Simulation summary

| Formula | Symmetry | System | Method | Remark | Result |
|---|---|---|---|---|---|
| RhAl (rhodium aluminide) | Pm-3m | nitrogen displaced off-center from the rhodium lattice site | LAK + defect scattering theory | not checked against measurements | Δρ_0/c in the dilute limit 19.8 μΩ cm per at.% |
| F/Al(100) with 6.3 F atoms nm⁻² adsorbed on the originally clean surface | - | reaction HF(g) → F(surface) + 1/2 H2(g), 1.27 nm² cell | r2SCAN+rVV10 | this method missed its lab check; a rebuilt layer, which a real surface needn't reach | average reaction energy from zero to this coverage -1.95 eV |
| gas-phase abstraction from GeCl4 by CH3 to form GeCl3 and CH3Cl | - | - | transition-state theory with Eckart tunneling on PBE0-D3(BJ)//ωB97X-D3(BJ) | - | log₁₀ of the rate coefficient in cm³ molecule⁻¹ s⁻¹ at 100 °C in the high-pressure limit -19.9; log₁₀ of the rate coefficient in cm³ molecule⁻¹ s⁻¹ at 200 °C in the high-pressure limit -18.3; log₁₀ of the rate coefficient in cm³ molecule⁻¹ s⁻¹ at 300 °C in the high-pressure limit -17.3; log₁₀ of the rate coefficient in cm³ molecule⁻¹ s⁻¹ at 400 °C in the high-pressure limit -16.6 |
| m-zirconia | - | H_{i}-Si_{Zr} complex, charge -1, C1 symmetry, local vibrational mode: the 6th highest of 6, mainly a stretch of O-Si | r2SCAN | may lie within the host's longitudinal optical band | fraction of the mode's kinetic energy on one O atom 1.66 Å from the defect Si atom 0.51; fraction of the mode's kinetic energy localized on the defect's Si atom 0.30; fraction of the mode's kinetic energy localized on the defect's H atom 0.05; fraction of the mode's kinetic energy on one O atom 1.64 Å from the defect Si atom 0.03 |
| α-AlF3(01-12), 5c site | - | ligand transfer F* + GeCl4 → Cl* + GeFCl3, which hands Cl to a top Al atom (originally bonded to 5 F), 1.92 nm² cell | HSE06-D3(BJ)//r2SCAN+rVV10 | not checked against measurements; the ligand ends on another atom | net reaction energy including product desorption, relative to the separated reactants 0.42 eV; energy to desorb the gaseous product 0.70 eV |
| Si(111):H with one H per top Si | - | etch step (*Si)SiCl3 + HF(g) + H2O(g) → *SiH + H2O(g) + SiCl3F(g) (HF breaking the last Si-Si back bond, with H2O as the proton's relay), 1.15 nm² cell | rev-vdW-DF2//r2SCAN+rVV10 | r2SCAN+rVV10 missed its lab check on barriers; a higher saddle may lie on the way; the saddle covers only a later part of the step; the saddle covers only part of the step | transition-state energy relative to the adsorbed products 2.39 eV |
| AlAs(110) surface without adsorbates | - | reaction Si (adatom) + Al (top layer) → Si (top layer) + Al (adatom) (an adatom's exchange into the top layer), 1.36 nm² cell | r2SCAN+rVV10 | not checked against measurements | reaction energy 0.01 eV |
| dried amorphous SiO2, with strained, exposed Si and 1.4 free OH per nm² | - | In atom (in C2H6In; bonded to 2 C, and to O of the surface) of reacted InMe3 (split into C2H6In (on O) and CH3 (on Si)), coverage 0.69 per nm² | r2SCAN+rVV10 | one small patch, and a learned potential made the glass; the surface is metastable, as it has a lower form; other products may be lower | In-C bond length (min) 2.13 Å; largest bonded In–C distance 2.14 Å; d(In–O_surf) 2.04 Å; height above the topmost non-hydrogen atom of the adsorbate-free surface 0.8 Å |
| amorphous In-Ga-Zn oxide (In:Ga:Zn = 3:1:2) | - | O atom (bonded to 1 Ga and 3 Zn at 1.85 to 2.11 Å), defect-free, quenched sample 6 | HSE06 on r2SCAN geometries | such values missed their lab check; a learned potential made the glass | nuclear quadrupole coupling constant C_Q of ¹⁷O -3.36 MHz |
| non-crystalline InGaZnO4 | - | Zn atom (bonded to 4 O; 3.56 Å from the defect) at interstitial H (charge -1; as a hydroxyl; nearest metals Ga at 2.5 Å, Zn at 2.7 Å, In at 3.0 Å, In at 3.2 Å and Zn at 3.6 Å) | r2SCAN | such values missed their lab check; a learned potential made the glass; metals trap two of the electrons, and in HSE06 such forms are almost never as stable as charge +1; includes a lasting rearrangement of the glass | ⁶⁷Zn C_Q 36.4 MHz; η (EFG) 0.64 |
| non-crystalline SiC hydrogenated to 42 at.% H (cell formula Si40C44H60) | - | reaction Si-C + H2 → Si-H + H-C of one molecule with one Si-C bond, at one 1.88 Å bond picked as typical, with the attacked Si bonded to 4 C, and the leaving C to 2 H and 2 Si at angles of 107°, 108° and 111° to the bond | r2SCAN+rVV10 | this method missed its lab check on reaction energies; the glass is a bond-switching model | reaction free energy (25 °C, 1 bar of each gas) 1.64 eV; reaction free energy (400 °C, 1 bar of each gas) 2.14 eV; reaction free energy (900 °C, 1 bar of each gas) 2.82 eV |
| amorphous In-Ga oxide (In:Ga = 3:1) | - | O atom (bonded to 3 In and 1 Ga; 2.81 Å from the defect) at an O vacancy holding one H (charge +1; as H on metal; the missing O was bonded to 3 In and 1 Ga; nearest metals Ga at 1.8 Å, In at 2.3 Å, In at 2.4 Å, In at 2.8 Å and In at 3.7 Å) | r2SCAN | not checked against measurements; a learned potential made the glass; without the cell's charged background, about 0.2 eV higher per unit of positive charge; with the core hole its sign may differ | O 1s binding energy shift without final-state effects, relative to the O average in the defect-free film 0.40 eV; defect-induced initial-state shift in the O 1s binding energy of the same atom 0.11 eV |